Calculated properties

transition-state theory on RPBE with rev-vdW-DF2's prefactor predicts that one Co adatom on pristine θ-TaN(0001) with Ta termination (remark: the same calculation in r2SCAN+rVV10 missed its lab check on barriers; functionals disagree on its spin) has a rate per path of hopping in the easiest direction (25 °C) of 2.5e+08 s⁻¹, a rate per path of hopping in the easiest direction (100 °C) of 1.7e+09 s⁻¹, a rate per path of hopping in the easiest direction (250 °C) of 1.6e+10 s⁻¹ and a rate per path of hopping in the easiest direction (400 °C) of 5.3e+10 s⁻¹.
transition-state theory on PBEsol gives a single Zn atom adsorbed on graphene (remark: the same calculation in r2SCAN+rVV10 missed its lab check on barriers; the prefactor is assumed, and may be tenfold off; only a scale, as the barrier is under 3 kT) a rate per path of hopping in the easiest direction (25 °C) of 4.7e+12 s⁻¹, a rate per path of hopping in the easiest direction (100 °C) of 6.3e+12 s⁻¹, a rate per path of hopping in the easiest direction (250 °C) of 9.3e+12 s⁻¹ and a rate per path of hopping in the easiest direction (400 °C) of 1.2e+13 s⁻¹.
transition-state theory on RPBE with r2SCAN+rVV10's prefactor gives an adsorbed Mo monomer on W(110) stretched biaxially by 1.5% (remark: not checked against measurements) a rate per path of hopping in the easiest direction (25 °C) of 0.072 s⁻¹, a rate per path of hopping in the easiest direction (100 °C) of 36 s⁻¹, a rate per path of hopping in the easiest direction (250 °C) of 43000 s⁻¹ and a rate per path of hopping in the easiest direction (400 °C) of 2.2e+06 s⁻¹.
transition-state theory on rev-vdW-DF2 predicts that a single Si adatom on bare tetragonal W2N(001), of the β-Mo2N type (remark: the same calculation in r2SCAN+rVV10 missed its lab check on barriers; the surface is metastable, as it has a lower form) has a rate per path of hopping in the easiest direction (25 °C) of 1.9e-14 s⁻¹, a rate per path of hopping in the easiest direction (100 °C) of 4e-09 s⁻¹, a rate per path of hopping in the easiest direction (250 °C) of 0.0049 s⁻¹ and a rate per path of hopping in the easiest direction (400 °C) of 11 s⁻¹.
transition-state theory on PBEsol with r2SCAN+rVV10's prefactor predicts that a single Cu atom adsorbed on a pseudomorphic Ir bilayer on Ru(0001) (remark: not checked against measurements; the added element's arrangement is assumed; only a scale, as the barrier is under 3 kT) has a rate per path of hopping in the easiest direction (400 °C) of 1.5e+11 s⁻¹.
transition-state theory on PBEsol with r2SCAN+rVV10's prefactor predicts that a single As adatom on bare InAs(110) (remark: the same calculation in r2SCAN+rVV10 missed its lab check on barriers; probably depends on the cell's size) has a rate per path of hopping in the easiest direction (25 °C) of 2e+07 s⁻¹, a rate per path of hopping in the easiest direction (100 °C) of 2.2e+08 s⁻¹, a rate per path of hopping in the easiest direction (250 °C) of 3.6e+09 s⁻¹ and a rate per path of hopping in the easiest direction (400 °C) of 1.7e+10 s⁻¹.
transition-state theory on RPBE gives a single Ru atom adsorbed on the Rh(111) surface at 1/4 ML C coverage (remark: not checked against measurements; the adatom is metastable, as it's lower once it enters or rearranges the surface; the added element's arrangement is assumed; the prefactor is assumed, and may be tenfold off) a rate per path of hopping in the easiest direction (25 °C) of 8.1e-18 s⁻¹, a rate per path of hopping in the easiest direction (100 °C) of 1e-11 s⁻¹, a rate per path of hopping in the easiest direction (250 °C) of 0.00010 s⁻¹ and a rate per path of hopping in the easiest direction (400 °C) of 0.81 s⁻¹.
transition-state theory on rev-vdW-DF2 with r2SCAN+rVV10's prefactor gives a Cu adatom on bare InP(110) (remark: the same calculation in r2SCAN+rVV10 missed its lab check on barriers; the prefactor is assumed, and may be tenfold off) a rate per path of hopping in the easiest direction (25 °C) of 5.4e+07 s⁻¹, a rate per path of hopping in the easiest direction (100 °C) of 4.4e+08 s⁻¹, a rate per path of hopping in the easiest direction (250 °C) of 4.8e+09 s⁻¹ and a rate per path of hopping in the easiest direction (400 °C) of 1.8e+10 s⁻¹.
transition-state theory on r2SCAN+rVV10 predicts that the Cu monomer on Mo(110) with a quarter of the first-layer atoms replaced by Zr (remark: not checked against measurements; the added element's arrangement is assumed) has a rate per path of hopping in the easiest direction (25 °C) of 9.1 s⁻¹, a rate per path of hopping in the easiest direction (100 °C) of 1900 s⁻¹, a rate per path of hopping in the easiest direction (250 °C) of 820000 s⁻¹ and a rate per path of hopping in the easiest direction (400 °C) of 2.4e+07 s⁻¹.
transition-state theory on RPBE gives a single Co adatom on Co(0001) with Au in a quarter of its top layer (remark: not checked against measurements; the added element's arrangement is assumed) a rate per path of hopping in the easiest direction (25 °C) of 11 s⁻¹, a rate per path of hopping in the easiest direction (100 °C) of 2300 s⁻¹, a rate per path of hopping in the easiest direction (250 °C) of 1.1e+06 s⁻¹ and a rate per path of hopping in the easiest direction (400 °C) of 3.2e+07 s⁻¹.
transition-state theory on HSE06//r2SCAN+rVV10 with r2SCAN+rVV10's prefactor predicts that a single Ru adatom on monolayer MoS2 under 1.5% of biaxial tension (remark: the same calculation in r2SCAN+rVV10 missed its lab check on barriers) has a rate per path of hopping in the easiest direction (25 °C) of 0.12 s⁻¹, a rate per path of hopping in the easiest direction (100 °C) of 66 s⁻¹, a rate per path of hopping in the easiest direction (250 °C) of 89000 s⁻¹ and a rate per path of hopping in the easiest direction (400 °C) of 4.9e+06 s⁻¹.
transition-state theory on RPBE with PBEsol's prefactor predicts that N/Ti(0001) (single adatom) (remark: the same calculation in r2SCAN+rVV10 missed its lab check on barriers) has a rate per path of hopping in the easiest direction (25 °C) of 500 s⁻¹, a rate per path of hopping in the easiest direction (100 °C) of 57000 s⁻¹, a rate per path of hopping in the easiest direction (250 °C) of 1.3e+07 s⁻¹ and a rate per path of hopping in the easiest direction (400 °C) of 2.7e+08 s⁻¹.
transition-state theory on RPBE with r2SCAN+rVV10's prefactor gives Ti/Cu(110) (single adatom) (remark: the same calculation in r2SCAN+rVV10 missed its lab check on barriers; the adatom is metastable, as it's lower once it enters or rearranges the surface; only a scale, as the barrier is under 3 kT) a rate per path of hopping in the easiest direction (400 °C) of 1.4e+11 s⁻¹.
transition-state theory on RPBE with r2SCAN+rVV10's prefactor gives a single silver adatom on the bare NiSi(010) surface indexed in the Pnma setting with b as the smallest lattice parameter (remark: the same calculation in r2SCAN+rVV10 missed its lab check on barriers; the thin slab distorts; the surface is metastable, as it has a lower form; only a scale, as the barrier is under 3 kT) a rate per path of hopping in the easiest direction (250 °C) of 9.7e+10 s⁻¹ and a rate per path of hopping in the easiest direction (400 °C) of 1.9e+11 s⁻¹.
transition-state theory on r2SCAN+rVV10 gives Mo/Au(111) (single adatom) (remark: this method missed its lab check on barriers; only a scale, as the barrier is under 3 kT) a rate per path of hopping in the easiest direction (25 °C) of 1.8e+11 s⁻¹, a rate per path of hopping in the easiest direction (100 °C) of 2.8e+11 s⁻¹, a rate per path of hopping in the easiest direction (250 °C) of 4.8e+11 s⁻¹ and a rate per path of hopping in the easiest direction (400 °C) of 6.4e+11 s⁻¹.
transition-state theory on r2SCAN+rVV10 gives an adsorbed Ir monomer on Ta(110) stretched biaxially by 3% (remark: not checked against measurements; the program warned about an electronic state) a rate per path of hopping in the easiest direction (25 °C) of 0.0079 s⁻¹, a rate per path of hopping in the easiest direction (100 °C) of 5.5 s⁻¹, a rate per path of hopping in the easiest direction (250 °C) of 9700 s⁻¹ and a rate per path of hopping in the easiest direction (400 °C) of 610000 s⁻¹.
transition-state theory on RPBE with r2SCAN+rVV10's prefactor gives Ir adatom on Ir(111), 1.5% biaxial compression (remark: not checked against measurements) a rate per path of hopping in the easiest direction (25 °C) of 7.6e+06 s⁻¹, a rate per path of hopping in the easiest direction (100 °C) of 9.2e+07 s⁻¹, a rate per path of hopping in the easiest direction (250 °C) of 1.6e+09 s⁻¹ and a rate per path of hopping in the easiest direction (400 °C) of 7.6e+09 s⁻¹.
transition-state theory on RPBE with r2SCAN+rVV10's prefactor gives a single Ag adatom on Pt(111) (remark: the same calculation in r2SCAN+rVV10 missed its lab check on barriers; only a scale, as the barrier is under 3 kT) a rate per path of hopping in the easiest direction (250 °C) of 1.7e+11 s⁻¹ and a rate per path of hopping in the easiest direction (400 °C) of 2.8e+11 s⁻¹.
transition-state theory on PBEsol gives Co/Pd(111) (single adatom) (remark: the same calculation in r2SCAN+rVV10 missed its lab check on barriers) a rate per path of hopping in the easiest direction (25 °C) of 4.5e+09 s⁻¹, a rate per path of hopping in the easiest direction (100 °C) of 1.7e+10 s⁻¹ and a rate per path of hopping in the easiest direction (250 °C) of 7.5e+10 s⁻¹.
transition-state theory on RPBE predicts that a single N adatom on Ni(111) (remark: the same calculation in r2SCAN+rVV10 missed its lab check on barriers) has a rate per path of hopping in the easiest direction (25 °C) of 11000 s⁻¹, a rate per path of hopping in the easiest direction (100 °C) of 720000 s⁻¹, a rate per path of hopping in the easiest direction (250 °C) of 8.4e+07 s⁻¹ and a rate per path of hopping in the easiest direction (400 °C) of 1.2e+09 s⁻¹.
transition-state theory on rev-vdW-DF2 with r2SCAN+rVV10's prefactor gives an adsorbed Mn monomer on the clean (0001) surface of beta-Si3N4 (remark: the same calculation in r2SCAN+rVV10 missed its lab check on barriers; the surface is metastable, as it has a lower form) a rate per path of hopping in the easiest direction (25 °C) of 5.2e-11 s⁻¹, a rate per path of hopping in the easiest direction (100 °C) of 2e-06 s⁻¹, a rate per path of hopping in the easiest direction (250 °C) of 0.33 s⁻¹ and a rate per path of hopping in the easiest direction (400 °C) of 250 s⁻¹.
transition-state theory on RPBE with r2SCAN+rVV10's prefactor predicts that a single Si adatom on Al(111) (remark: the same calculation in r2SCAN+rVV10 missed its lab check on barriers; only a scale, as the barrier is under 3 kT) has a rate per path of hopping in the easiest direction (25 °C) of 5.5e+11 s⁻¹, a rate per path of hopping in the easiest direction (100 °C) of 8.4e+11 s⁻¹, a rate per path of hopping in the easiest direction (250 °C) of 1.4e+12 s⁻¹ and a rate per path of hopping in the easiest direction (400 °C) of 1.8e+12 s⁻¹.
transition-state theory on r2SCAN+rVV10 gives a single Au adatom on bare α-quartz SiO2(0001), closed by siloxane bridges (remark: this method missed its lab check on barriers; the prefactor is assumed, and may be tenfold off; only a scale, as the barrier is under 3 kT) a rate per path of hopping in the easiest direction (25 °C) of 4.9e+11 s⁻¹, a rate per path of hopping in the easiest direction (100 °C) of 1e+12 s⁻¹, a rate per path of hopping in the easiest direction (250 °C) of 2.6e+12 s⁻¹ and a rate per path of hopping in the easiest direction (400 °C) of 4.6e+12 s⁻¹.
transition-state theory on PBEsol with r2SCAN+rVV10's prefactor gives a single Rh adatom on bare wurtzite ZnO(10-10) (remark: the same calculation in r2SCAN+rVV10 missed its lab check on barriers) a rate per path of hopping in the easiest direction (25 °C) of 490000 s⁻¹, a rate per path of hopping in the easiest direction (100 °C) of 1e+07 s⁻¹, a rate per path of hopping in the easiest direction (250 °C) of 3.2e+08 s⁻¹ and a rate per path of hopping in the easiest direction (400 °C) of 2.2e+09 s⁻¹.